First-principles data

a-InGaZnO4 at a low density of 5.24 g/cm³, Zn atom (bonded to 4 O at 1.96 to 2.05 Å), pristine, quenched model 8
functional: LAK on r²SCAN geometries
remark: such values missed their lab check; a learned potential made the glass; the sign means little, as η is near 1
⁶⁷Zn NQCC (C_Q): 13.3 MHz

*HCN → *CN + *H on the N/Ti-terminated TiN(100) facet
functional: RPBE//rev-vdW-DF2
intrinsic activation energy of the surface step, from the adsorbed reactant: 0.69 eV
TS energy vs. gas-phase reactant: 0.62 eV

W impurity at the Σ5 (210)[001] symmetric tilt grain boundary in face-centered cubic Ir, one solute per 0.83 nm² of GB, occupying the Ir site that is most compressed
functional: r2SCAN meta-GGA
remark: this method missed its lab check
solute binding energy relative to a substitutional site in bulk Ir, negative if bound: 0.15 eV

Hf0.25Zr0.75O2, orthorhombic Pbca, antipolar, V_O site fraction 6.25%, uncompensated, unstressed, disorder represented by a single Zr24Hf8O60 quasirandom cell
functional: r²SCAN+rVV10
cell volume normalized per cation site: 33.19 Å^3

the gas-phase dissociative electron attachment e⁻ + Te(SiMe3)F → Te(SiMe3)⁻ + F
functional: PBE0-D3(BJ)//ωB97X-D3(BJ)
remark: not checked against measurements
thermodynamic energy threshold E_thr at 0 K: 1.20 eV

gallium phosphide (F-43m), full screw dislocation, Burgers vector 1/2⟨110⟩, line along ⟨110⟩, core structure: shuffle set, in the middle of a six-membered ring, dipole array with cores 19 Å apart
functional: dielectric-dependent r²SCAN hybrid on r²SCAN geometries
remark: not checked against measurements
dislocation line energy (core + elastic): 0.987 eV/Å

CH3C(C)OH* dissociation to CH3C(C)O* + H* at the (111) surface of rhodium
functional: rev-vdW-DF2
remark: this method missed its lab check
intrinsic activation energy of the surface step, from the adsorbed reactant: 0.56 eV

SiI2OC(CH3)(CHC(CH3)(O)) adsorbed on Si-terminated MnP-type RhSi(011) (axes b < a < c)
functional: rev-vdW-DF2
Bader charge on the adsorbate (net): -1.05 e
change in work function due to adsorption of one adsorbate per 1.58 nm²: -0.22 eV
highest adsorbate normal-mode frequency (harmonic approximation): 3062 cm-1

the gas-phase dissociative ionization e⁻ + CoH(chd) → CoH + chd⁺ + 2 e⁻, chd: 1,3-cyclohexadiene
functional: ωB97M-V//ωB97X-D3(BJ)
remark: not checked against measurements
thermodynamic energy threshold E_thr at 0 K: 9.43 eV

rhodium aluminide (Pm-3m), O bound to the Al vacancy, O coordination: 4 Al + 1 Rh, one Rh shifted from Rh site to Al site, includes vacancy creation, O source: H2O (H2 evolved), reference for removed Al: pure element
functional: r²SCAN+rVV10 on rescaled r²SCAN geometries
remark: not checked against measurements
solution energy without ZPE correction: 4.62 eV
heat of solution with the ZPE correction calculated in r2SCAN: 4.38 eV

gaseous IrCp(CO)(CNMe)⁺, doublet, cation of: carbonyl(cyclopentadienyl)(methyl isocyanide)iridium
functional: ωB97X-D3(BJ)
distance from the Ir centre to the nearest ligand C atom: 1.911 Å
longest centre–ligand distance r_max(Ir–C): 2.249 Å
C–Ir–C angle: 94 °
minimum C–Ir–Cp angle: 131 °
max ∠(C–Ir–Cp): 132 °

amorphous In-Ga mixed oxide with a molar In-to-Ga ratio of 1:1, Ga atom (bonded to 5 O at 1.85 to 2.14 Å), pristine, quenched model 4
functional: LAK on r²SCAN geometries
remark: such values missed their lab check; a learned potential made the glass
gallium-71 quadrupolar coupling C_Q: -15.0 MHz

amorphous In-Ga-Zn oxide (In:Ga:Zn = 1:4:1), Ga atom (with a share of the trapped electrons; neighbours O at 1.89, 1.90 and 1.93 Å; nearest metal In at 2.61 Å; 1.55 Å from the defect) at an O vacancy (charge 0; the missing O was bonded to 1 In and 2 Ga; nearest metals In at 1.1 Å, Ga at 1.5 Å, Ga at 3.2 Å, Ga at 3.3 Å and Ga at 3.4 Å)
functional: LAK on r²SCAN geometries
remark: such values missed their lab check; a learned potential made the glass; includes a lasting rearrangement of the glass
gallium-71 quadrupolar coupling C_Q: -13.0 MHz
EFG asymmetry parameter η: 0.24

the second transition state in the aqueous cleavage of the Si-O bond of Si(OH)3-OSiF3 (a cluster model of SiO2) by HF, 3 further explicit waters, etchant at 1 mol/L, associative path; at this point: Si-O breaks and H transfer
functional: B3LYP-D4/C-PCM
Si–O distance to the leaving group: 2.295 Å
abs(ν_imag): 146 cm-1

gaseous GeF3Br, name: bromotrifluorogermane
functional: B2GP-PLYP-D3(BJ)//ωB97X-D3(BJ)
remark: not checked against measurements
adiabatic ionization energy: 11.71 eV
vertical electron affinity: 0.41 eV
AEA: 1.79 eV
VDE of the anion: 3.63 eV

the aqueous conversion of [Cd(OH)3(H2O)]⁻ (distorted tetrahedral, singlet) to [Cd(OH)3]⁻ (trigonal planar, singlet), balanced by liquid water
functional: PBE0-D3(BJ)/SMD//B3LYP-D4 with no outer waters
remark: not checked against measurements
standard-state Gibbs free energy change (25 °C): -1.1 kJ mol⁻¹